First-principles data

Task: estimate the DFT-HSE06 result for a germanium–carbon defect pair (Ge$_{\mathrm{Al}}$–C$_{\mathrm{N}}$) in 2H-aluminium nitride (charge -1, spin 1/2, about Cs symmetry, nucleus: Al with 4 N at 1.88 to 1.90 Å, 5.23 Å from the atom with the most spin, mean of 2 alike) (remark: this charge is never the stable one; the isotropic part lacks core polarization).
Answer: isotropic component of the aluminum-27 hyperfine interaction 11.5 MHz and ²⁷Al anisotropic hyperfine constant b (A∥ = a + 2b) 0.43 MHz